First-principles data

compound & system & method & remark & result \\
\hline
N on O's site near the interface of amorphous HfO2 on amorphous InGaZn4O7 & 4.0 Å into the amorphous InGaZn4O7 from interface 2, at a site bonded to 1 Ga + 2 Zn & HSE06 hybrid DFT & one site in one model & net spin polarization N↑ − N↓ in charge state 0 1 μB; minimum bond length at the N atom (N–Ga bond), charge state 0 1.860 Å; IAO atomic charge of N for the defect in charge state 0 -1.05 e; maximum Hirshfeld spin moment on a single atom (N), charge state 0 0.78 μB \\
O vacancy with added 2 H near the interface of amorphous Al2O3 on ZnO(11-20) & 0.5 Å into the amorphous Al2O3 from interface 1 & HSE06 hybrid DFT & one site in one model & net spin polarization N↑ − N↓ in charge state +2 0.00 μB \\
In vacancy near the interface of pseudomorphic In0.5Ga0.5As on InP(001) & 8.1 Å into the In0.5Ga0.5As from interface 1, at a site bonded to 4 As & HSE06 hybrid DFT & one site in one model; the defect moves or rebonds away from this site & net spin polarization N↑ − N↓ in charge state 0 1 μB; nearest As–As spacing across the vacancy for q = 0 2.48 Å; maximum Hirshfeld spin moment on a single atom (Ga), charge state 0 0.20 μB \\
Ga_Si near the SiO2/Al0.25Ga0.75N polar-face interfaces & 1.8 Å into the amorphous SiO2 from interface 1, the metal face, (0001), of Al0.25Ga0.75N against SiO2, at a site bonded to 4 O & HSE06 hybrid DFT & one site in one model & net spin polarization N↑ − N↓ in charge state -1 0.00 μB; minimum bond length at the Ga atom (Ga–O bond), charge state -1 1.794 Å; IAO atomic charge of Ga for the defect in charge state -1 1.17 e \\
Si-rich a-SiN:H (13% H) containing one added Ir atom & charge 0, mean over cells & r2SCAN meta-GGA & the glass is a bond-switching model & total magnetic moment in the initial state of migration 1 μB; d_NN(Ir) in the initial state of migration 1.96 Å; elastic strain energy of the glass network at the start of migration 4.61 eV \\
near-interface oxygen vacancy in a-ZrO2/a-Al2O3 & 2.0 Å into the amorphous ZrO2 from interface 1, at a site bonded to 3 Zr & HSE06 hybrid DFT & one site in one model & net spin polarization N↑ − N↓ in charge state -2 0.00 μB; nearest Zr–Zr spacing across the vacancy for q = -2 3.04 Å; maximum Hirshfeld spin moment on a single atom (Zr), charge state -2 0.12 μB \\
an O vacancy near the interface of orthorhombic HfO2(100) on amorphous Al2O3 & 4.2 Å into the amorphous Al2O3 from interface 1, at a site bonded to 3 Al & HSE06 hybrid DFT & one site in one model & net spin polarization N↑ − N↓ in charge state +1 1 μB; nearest Al–Al spacing across the vacancy for q = +1 3.50 Å; maximum Hirshfeld spin moment on a single atom (Al), charge state +1 0.46 μB \\
N_i point defect near the interface of a-Al2O3 on a-InGa3Zn2O8 & 0.7 Å into the amorphous InGa3Zn2O8 from interface 2, bonded to 1 In + 2 O at charge +3, bonded to 1 Ga + 1 O + 2 Zn at charge -1 & HSE06 hybrid DFT & one site in one model & net spin polarization N↑ − N↓ in charge state +2 1 μB; minimum bond length at the N atom (N–O bond), charge state +2 1.145 Å; IAO atomic charge of N for the defect in charge state +2 0.14 e; maximum Hirshfeld spin moment on a single atom (N), charge state +2 0.47 μB \\
O vacancy with 2 N in place of 2 O beside it near the interface of Al2O3 on Al0.25Ga0.75N(0001) & 0.8 Å into the amorphous Al2O3 from interface 1, the Ga face, (0001), of Al0.25Ga0.75N against Al2O3 & HSE06 hybrid DFT & one site in one model & net spin polarization N↑ − N↓ in charge state +3 1 μB; maximum Hirshfeld spin moment on a single atom (N), charge state +3 0.40 μB \\
Hf on Mo's site near the interface of amorphous HfO2 on monolayer MoS2 & 3.0 Å into the monolayer MoS2 from interface 2, at a site bonded to 6 S & HSE06+D3(BJ) & one site in one model & net spin polarization N↑ − N↓ in charge state +1 1 μB; minimum bond length at the Hf atom (Hf–S bond), charge state +1 2.480 Å; IAO atomic charge of Hf for the defect in charge state +1 0.47 e; maximum Hirshfeld spin moment on a single atom (Mo), charge state +1 0.35 μB \\
O_i point defect near the interface of a-HfO2 on a-SiO2 & 1.0 Å into the amorphous HfO2 from interface 2, bonded to 2 Hf + 1 O at charge +2, bonded to 2 Hf + 1 Si at charge -2 & HSE06 hybrid DFT & one site in one model; the defect moves or rebonds away from this site & net spin polarization N↑ − N↓ in charge state 0 0.00 μB; minimum bond length at the O atom (O–Si bond), charge state 0 1.645 Å; IAO atomic charge of O for the defect in charge state 0 -0.89 e \\
normal As–As bond plus 2 extra H atoms near the interface of Al2O3 with As-terminated In0.5Ga0.5As(001) & 1.2 Å into the In0.5Ga0.5As from interface 2, the lower As-terminated (001) face of In0.5Ga0.5As against Al2O3 & HSE06 hybrid DFT & one site in one model & net spin polarization N↑ − N↓ in charge state +1 1 μB; maximum Hirshfeld spin moment on a single atom (As), charge state +1 0.69 μB \\
near-interfacial C atom occupying one Si site in a stack of SiO2 on the polar planes of 4H-SiC & 2.1 Å into the amorphous SiO2 from interface 1, the Si face, (0001), of 4H-SiC against SiO2, at a site bonded to 4 O & HSE06 hybrid DFT & one site in one model & net spin polarization N↑ − N↓ in charge state +1 1 μB; minimum bond length at the C atom (C–O bond), charge state +1 1.271 Å; IAO atomic charge of C for the defect in charge state +1 0.83 e; maximum Hirshfeld spin moment on a single atom (O), charge state +1 0.86 μB \\
Si_Ge point defect in unsupported puckered 2D GeS & - & HSE06 hybrid DFT & such sites, shapes and spins missed their lab check & total spin magnetisation (q = 0) 0.0 μB; shortest Si–S bond length, charge state 0 2.09 Å; Bader net charge on silicon in charge state 0 1.76 e; total spin magnetisation (q = -1) 1 μB; shortest Si–S bond length, charge state -1 2.11 Å; Bader net charge on silicon in charge state -1 1.73 e \\
interstitial H near the interface of amorphous Y2O3 on amorphous SiO2 & 3.9 Å into the amorphous SiO2 from interface 1, bonded to 1 O at charge +1, bonded to 1 Si at charge -1 & HSE06 hybrid DFT & one site in one model & net spin polarization N↑ − N↓ in charge state 0 1 μB; IAO atomic charge of H for the defect in charge state 0 0.01 e; maximum Hirshfeld spin moment on a single atom (H), charge state 0 0.88 μB \\
single As vacancy near where HfO2 meets the Ga-terminated (001) face of GaAs & 4.7 Å into the GaAs from interface 1, the upper cation-terminated (001) face of GaAs against HfO2, at a site bonded to 4 Ga & HSE06 hybrid DFT & one site in one model & net spin polarization N↑ − N↓ in charge state +3 0.00 μB; nearest Ga–Ga spacing across the vacancy for q = +3 4.84 Å \\
Hf on Si's site near the interface of orthorhombic Hf0.5Zr0.5O2(100) on amorphous SiO2 & 1.0 Å into the amorphous SiO2 from interface 2, at a site bonded to 5 O & HSE06 hybrid DFT & one site in one model & net spin polarization N↑ − N↓ in charge state +1 1 μB; minimum bond length at the Hf atom (Hf–O bond), charge state +1 1.984 Å; IAO atomic charge of Hf for the defect in charge state +1 1.59 e; maximum Hirshfeld spin moment on a single atom (O), charge state +1 0.81 μB \\
nitrogen vacancy near the HfO2/GaN(0001) interface & 1.5 Å into the GaN from interface 1, the Ga face, (0001), of GaN against HfO2, at a site bonded to 4 Ga & HSE06 hybrid DFT & one site in one model; the defect moves or rebonds away from this site & net spin polarization N↑ − N↓ in charge state +2 1 μB; nearest Ga–Ga spacing across the vacancy for q = +2 3.27 Å; maximum Hirshfeld spin moment on a single atom (Ga), charge state +2 0.39 μB \\
O vacancy with 2 of its neighboring O swapped for 2 N, near the a-Al2O3/a-In3GaZn2O8 interface & 0.4 Å into the amorphous In3GaZn2O8 from interface 1 & HSE06 hybrid DFT & one site in one model; involves a charge at which two N have bonded as N2 or its anion & net spin polarization N↑ − N↓ in charge state +5 1 μB; maximum Hirshfeld spin moment on a single atom (N), charge state +5 0.58 μB \\
an N dangling bond (backed by two Si) with added F near the interface of Si3N4 on Si(001) & 0.4 Å into the amorphous Si3N4 from interface 1 & HSE06 hybrid DFT & one site in one model; its depth differs with its charge & net spin polarization N↑ − N↓ in charge state 0 0.00 μB; minimum bond length at the F atom (F–N bond), charge state 0 1.425 Å; IAO atomic charge of F for the defect in charge state 0 -0.24 e \\
Zn_Hf defect near the interface between amorphous HfO2 and the amorphous InGa3Zn2O8 beneath it & 1.0 Å into the amorphous HfO2 from interface 1, at a site bonded to 5 O & HSE06 hybrid DFT & one site in one model & net spin polarization N↑ − N↓ in charge state -2 0.00 μB; minimum bond length at the Zn atom (Zn–O bond), charge state -2 1.945 Å; IAO atomic charge of Zn for the defect in charge state -2 1.52 e \\
N_O centre near the interface of Al2O3-capped GaN(0001) & 4.6 Å into the amorphous Al2O3 from interface 2, the N face, (000-1), of GaN against Al2O3, at a site bonded to 3 Al & HSE06 hybrid DFT & one site in one model & net spin polarization N↑ − N↓ in charge state 0 1 μB; minimum bond length at the N atom (N–Al bond), charge state 0 1.866 Å; IAO atomic charge of N for the defect in charge state 0 -0.75 e; maximum Hirshfeld spin moment on a single atom (N), charge state 0 0.76 μB \\
O vacancy near the interface of SiO2 on Si0.75Ge0.25(110) strained to Si & 0.7 Å into the amorphous SiO2 from interface 1, at a site bonded to 2 Si & HSE06 hybrid DFT & one site in one model & net spin polarization N↑ − N↓ in charge state 0 0.00 μB; nearest Si–Si spacing across the vacancy for q = 0 2.53 Å \\
In_Si defect near the interface between amorphous SiO2 and the amorphous InGaZnO4 beneath it & 1.4 Å into the amorphous SiO2 from interface 1, at a site bonded to 4 O & HSE06 hybrid DFT & one site in one model & net spin polarization N↑ − N↓ in charge state +1 2 μB; minimum bond length at the In atom (In–O bond), charge state +1 1.939 Å; IAO atomic charge of In for the defect in charge state +1 1.28 e; maximum Hirshfeld spin moment on a single atom (O), charge state +1 0.84 μB \\
H interstitial close to the Ge(001)/HfO2 interface & 3.9 Å into the Ge from interface 1, the upper (001) face of Ge against HfO2, bonded to 1 Ge at charge +1, bonded to 1 Ge at charge -1 & HSE06 hybrid DFT & one site in one model & net spin polarization N↑ − N↓ in charge state 0 1 μB; minimum bond length at the H atom (H–Ge bond), charge state 0 1.682 Å; IAO atomic charge of H for the defect in charge state 0 -0.07 e; maximum Hirshfeld spin moment on a single atom (Ge), charge state 0 0.27 μB \\
Ge vacancy near the SiO2/relaxed Si0.25Ge0.75(001) interface & 6.1 Å into the Si0.25Ge0.75 from interface 2, at a site bonded to 3 Ge + 1 Si & HSE06 hybrid DFT & one site in one model & net spin polarization N↑ − N↓ in charge state -1 1 μB; shortest interatomic distance across the vacant site, Si-Ge, for charge state q = -1 2.86 Å; maximum Hirshfeld spin moment on a single atom (Ge), charge state -1 0.39 μB \\
H_i near the SiO2/Si-strained Si0.5Ge0.5(001) interface & 5.4 Å into the amorphous SiO2 from interface 1, bonded to 1 O at charge +1, bonded to 1 Si at charge -1 & HSE06 hybrid DFT & one site in one model; its depth differs with its charge & net spin polarization N↑ − N↓ in charge state -1 0.00 μB; minimum bond length at the H atom (H–Si bond), charge state -1 1.510 Å; IAO atomic charge of H for the defect in charge state -1 -0.27 e \\
gold ad-atom on a free-standing BiOCl sheet one layer thick & - & HSE06 hybrid DFT & the same atoms are lower as another defect; such sites, shapes and spins missed their lab check & total spin magnetisation (q = +2) 1 μB; shortest Au–Cl bond length, charge state +2 2.28 Å; Δz of Au above the outermost atomic plane (q = +2) 0.77 Å; Bader net charge on gold in charge state +2 0.39 e; total spin magnetisation (q = +1) 0.0 μB; shortest Au–Cl bond length, charge state +1 2.29 Å \\
Mg on Ga's site with added H near the interface of SiO2 on the polar faces of GaN & 3.5 Å into the GaN from interface 1, the Ga face, (0001), of GaN against SiO2 & HSE06 hybrid DFT & one site in one model & net spin polarization N↑ − N↓ in charge state 0 0.00 μB \\
Ga vacancy near the Al2O3/Ga-terminated GaAs(001) interface & 3.2 Å into the GaAs from interface 1, the upper cation-terminated (001) face of GaAs against Al2O3, at a site bonded to 4 As & HSE06 hybrid DFT & one site in one model & net spin polarization N↑ − N↓ in charge state -1 0.00 μB; nearest As–As spacing across the vacancy for q = -1 2.55 Å \\
near-interface oxygen vacancy in a-ZrO2/a-SiO2 & 1.3 Å into the amorphous ZrO2 from interface 2, at a site bonded to 3 Zr & HSE06 hybrid DFT & one site in one model & net spin polarization N↑ − N↓ in charge state +1 1 μB; nearest Zr–Zr spacing across the vacancy for q = +1 3.18 Å; maximum Hirshfeld spin moment on a single atom (Zr), charge state +1 0.30 μB \\
V_O near the a-SiO2/β-Ga2O3(-201) interface & 1.7 Å into the β-Ga2O3 from interface 2, at a site bonded to 3 Ga & HSE06 hybrid DFT & one site in one model & net spin polarization N↑ − N↓ in charge state +2 0.00 μB; nearest Ga–Ga spacing across the vacancy for q = +2 3.43 Å \\